{"formula": "bare Ti(0001) surface", "case": "surface Ti atom (bonded to 9 Ti, and to Cl of the adsorbate; 0.1 Å below the adsorbate-free surface's top heavy atom; one of 4 alike) beside reacted HfCl4 (split into Cl2Hf (on Ti) and 2 × Cl (on Ti)), 0.84 nm⁻² coverage", "xc": "r2SCAN+rVV10", "remark": "other products may be lower", "shortest bond length Ti-Ti [Å]": 2.76, "longest bond length Ti-Ti [Å]": 3.09, "bond length Ti-Cl (to the adsorbate) [Å]": 2.48}